compound  functional  distance to the closest Hf atom at the foot of the step [Å]  absolute value of the Hirshfeld magnetic moment at the step's foot [μB]
Mg monomer at an A step (square microfacet) on Hf(0001)  PBEsol  3.05  0.00